First-principles data

formula	method	remark	result
BeTe (110) deposited on CdSiAs2 (110)	r2SCAN+rVV10	not checked against measurements	valence-band edge of BeTe above that of CdSiAs2 -0.03 eV; conduction-band edge of BeTe above that of CdSiAs2 0.89 eV
AlAs (110) deposited on Ga2AsP (112) [zincblende (110)], coincidence cell 2	r2SCAN+rVV10 with dielectric-dependent hybrid r2SCAN band edges	not checked against measurements	valence-band edge of AlAs above that of Ga2AsP -0.42 eV; conduction-band edge of AlAs above that of Ga2AsP -0.03 eV
P42/nmc HfO2(100) on Fm-3m K2Pt(111)	r2SCAN+rVV10 with HSE06 band edges	-	valence-band edge of HfO2 above that of K2Pt -2.21 eV; conduction-band edge of HfO2 above that of K2Pt 2.27 eV
Rb2PtC2 (10-10) deposited on SrTiO3 (110)	r2SCAN+rVV10 with HSE06 band edges	-	valence-band edge of Rb2PtC2 above that of SrTiO3 3.14 eV; conduction-band edge of Rb2PtC2 above that of SrTiO3 1.29 eV
P63cm YInO3(10-10) on Cmc21 Ag2GeS3(010)	r2SCAN+rVV10 with HSE06 band edges	-	valence-band edge of YInO3 above that of Ag2GeS3 -1.65 eV; conduction-band edge of YInO3 above that of Ag2GeS3 0.30 eV
Cu3VSe4 (110) deposited on Ga2AsP (112) [zincblende (110)]	r2SCAN+rVV10 with HSE06 band edges	-	valence-band edge of Cu3VSe4 above that of Ga2AsP -0.02 eV; conduction-band edge of Cu3VSe4 above that of Ga2AsP -0.08 eV
BaHfN2 (001) deposited on ZnGa2O4 (100)	r2SCAN+rVV10 with HSE06 band edges	-	valence-band edge of BaHfN2 above that of ZnGa2O4 3.37 eV; conduction-band edge of BaHfN2 above that of ZnGa2O4 1.10 eV
triclinic HfZrO4 (001) [baddeleyite (001)] deposited on AlGaN2 (100) [wurtzite (11-20)]	r2SCAN+rVV10 with HSE06 band edges	-	valence-band edge of HfZrO4 above that of AlGaN2 -1.08 eV; conduction-band edge of HfZrO4 above that of AlGaN2 -0.10 eV
MoO3 (100) deposited on Zn3Mo2O9 (001)	r2SCAN+rVV10 with HSE06 band edges	-	valence-band edge of MoO3 above that of Zn3Mo2O9 -2.01 eV; conduction-band edge of MoO3 above that of Zn3Mo2O9 -3.21 eV
Sr4P2O (001) deposited on GeS (001)	r2SCAN+rVV10 with HSE06 band edges	-	valence-band edge of Sr4P2O above that of GeS 0.17 eV; conduction-band edge of Sr4P2O above that of GeS 0.38 eV
P-6m2 GaSe(0001) on P42/mnm SnO2(100)	r2SCAN+rVV10 with HSE06 band edges	-	valence-band edge of GaSe above that of SnO2 3.04 eV; conduction-band edge of GaSe above that of SnO2 1.96 eV
RbAgO (100) deposited on MgAl2O4 (111)	r2SCAN+rVV10 with HSE06 band edges	-	valence-band edge of RbAgO above that of MgAl2O4 1.40 eV; conduction-band edge of RbAgO above that of MgAl2O4 -2.98 eV
B (10-11) deposited on SnSe2 (0001)	r2SCAN+rVV10 with HSE06 band edges	-	valence-band edge of B above that of SnSe2 0.96 eV; conduction-band edge of B above that of SnSe2 1.74 eV
orthorhombic BaTiO3 (100) deposited on Ag2SiS3 (001)	r2SCAN+rVV10 with HSE06 band edges	-	valence-band edge of BaTiO3 above that of Ag2SiS3 0.29 eV; conduction-band edge of BaTiO3 above that of Ag2SiS3 1.30 eV
CaTa4O11 (10-12) deposited on rhombohedral MoS2 (0001)	r2SCAN+rVV10 with HSE06 band edges	-	valence-band edge of CaTa4O11 above that of MoS2 -1.49 eV; conduction-band edge of CaTa4O11 above that of MoS2 2.05 eV
In2Ge2O7 (010) deposited on tetragonal HfO2 (001)	r2SCAN+rVV10 with HSE06 band edges	-	valence-band edge of In2Ge2O7 above that of HfO2 0.15 eV; conduction-band edge of In2Ge2O7 above that of HfO2 -2.28 eV
CuBr (110) deposited on SiGe (110), coincidence cell 2	r2SCAN+rVV10 with dielectric-dependent hybrid r2SCAN band edges	this method missed its lab check	valence-band edge of CuBr above that of SiGe -0.79 eV; conduction-band edge of CuBr above that of SiGe 0.87 eV
ZnSiAs2 (110) deposited on Ca4Sb2O (001)	r2SCAN+rVV10 with HSE06 band edges	-	valence-band edge of ZnSiAs2 above that of Ca4Sb2O -0.40 eV; conduction-band edge of ZnSiAs2 above that of Ca4Sb2O -0.07 eV
MgAl2O4 (110) deposited on HfGeTe4 (010)	r2SCAN+rVV10 with HSE06 band edges	-	valence-band edge of MgAl2O4 above that of HfGeTe4 -3.34 eV; conduction-band edge of MgAl2O4 above that of HfGeTe4 3.27 eV
Si2N2O (100) deposited on ZnTe (110)	r2SCAN+rVV10 with HSE06 band edges	-	valence-band edge of Si2N2O above that of ZnTe -1.89 eV; conduction-band edge of Si2N2O above that of ZnTe 2.73 eV
BaTe (100) deposited on ScPdSb (110)	r2SCAN+rVV10 with HSE06 band edges	-	valence-band edge of BaTe above that of ScPdSb -1.80 eV; conduction-band edge of BaTe above that of ScPdSb -0.16 eV
Fm-3m Rb2O(100) on Cm AlGa3N4(010) [wurtzite (11-20)]	r2SCAN+rVV10 with HSE06 band edges	-	valence-band edge of Rb2O above that of AlGa3N4 2.73 eV; conduction-band edge of Rb2O above that of AlGa3N4 1.74 eV
I4/mmm La2O2Te(103) on P-4m2 CdZnTe2(112) [zincblende (110)]	r2SCAN+rVV10 with HSE06 band edges	-	valence-band edge of La2O2Te above that of CdZnTe2 -0.24 eV; conduction-band edge of La2O2Te above that of CdZnTe2 0.84 eV
GeS (100) deposited on CdSnP2 (110)	r2SCAN+rVV10 with HSE06 band edges	-	valence-band edge of GeS above that of CdSnP2 0.23 eV; conduction-band edge of GeS above that of CdSnP2 0.72 eV